As3 Ga2 In4 P3 in P-4m2, no. 115, neutral In_As (next to 4 Ga), 24-atom cell
functional: LAK
remark: doubtful
total spin magnetic moment of the cell: 0.222 Bohr magnetons
largest on-site spin moment: 0.045 Bohr magnetons

sodium ferrite in Pc, no. 7, Sn_Fe, 1 in 8
functional: GGA-PBEsol
remark: doubtful: it relaxed to a cell whose proportions differ from the given one's by over 8%
total spin magnetic moment of the cell: 4 Bohr magnetons
largest on-site spin moment: 3.314 Bohr magnetons

Nb3 O6 Zr1 in R-3, no. 148, Hf_Nb, 1 in 12
functional: r2SCAN+D3(BJ)-ATM
total spin magnetic moment of the cell: 1 Bohr magnetons
largest on-site spin moment: 0.123 Bohr magnetons

I3 Ir1 Te6 in R-3c, no. 167, Fe_Ir, 1 in 4
functional: GGA-PBEsol
total spin magnetic moment of the cell: 1 Bohr magnetons
largest on-site spin moment: 1.452 Bohr magnetons

Hf2 S2 Se4 Sn1 in P3m1, no. 156, P_Se (site 2 of 4), 1 in 16
functional: DSH
remark: doubtful
total spin magnetic moment of the cell: 0.000 Bohr magnetons
largest on-site spin moment: 0.000 Bohr magnetons

In2MnZnF6 in Fm-3m, Fe substituting for Mn, 1 in 4
functional: GGA-PBEsol
total spin magnetic moment of the cell: 19 Bohr magnetons
largest on-site spin moment: 4.319 Bohr magnetons

Be1 Mg1 P4 Si2 in I-4, no. 82, In_Si (site 1 of 2), 1 in 10
functional: r2SCAN meta-GGA
remark: doubtful: the moment doesn't fit the electron count, so bands are partly filled on this k-mesh
total spin magnetic moment of the cell: 0.852 Bohr magnetons
largest on-site spin moment: 0.056 Bohr magnetons

Cs2 H1 Pb1 Sb1 in P21/m, no. 11, Sn_Sb, 1 in 8
functional: mTASK
total spin magnetic moment of the cell: 1 Bohr magnetons
largest on-site spin moment: 0.397 Bohr magnetons